gamma′-Fe3PtN by LDA (VWN) → theoretical bandgap energy 0.00 eV
LaNiO3 [Imma], [010], [001] shear strain component = +0.75% by HSE12s → theoretical bandgap energy 0.00 eV [measured: unstrained LaNiO3 (phase not stated): band gap = 0 eV (metallic, no gap)]
Na4BaP2 [R-3m] by evGW@r²SCAN → theoretical bandgap energy 1.79 eV
LaPt2Al [R-3m] by HSE06 → theoretical bandgap energy 0.00 eV
ScVN2 [R-3m], on the lattice of ScTiN2 by LAK → theoretical bandgap energy 0.00 eV
HfZrN [Cmmm] by PBEsol → theoretical bandgap energy 0.00 eV
LiCuGa2Se3S [P1] by PBEsol → theoretical bandgap energy 1.09 eV
Rb2AuH5 [I4mm] by QSGW → theoretical bandgap energy 4.37 eV
Ba2Pd3P [Pmm2] by LDA → theoretical bandgap energy 0.00 eV
SrGaScS4 [P4/nbm], in the unit cell of SrGaAlS4 by HSE06 → theoretical bandgap energy 3.95 eV
Sr2Pd [I4/mcm] by HSE06 → theoretical bandgap energy 0.00 eV
solid hydrogen peroxide (HO), +1.6% equibiaxial strain in (110) by LDA → theoretical bandgap energy 4.73 eV
YAlN2 [P3m1], +3% uniaxial strain along [1-100], other dimensions held by QSGW → theoretical bandgap energy 3.37 eV
CdIrZn2 [I-4m2] by HSE06 → theoretical bandgap energy 0.00 eV
TiMo2TaSi4 [Pmm2], -3% [010] uniaxial strain by HISS → theoretical bandgap energy 0.00 eV
ordered Ga0.4Al0.6As0.4Sb0.6 [R3m], pressurized to 1.5 GPa by r²SCAN → theoretical bandgap energy 0.91 eV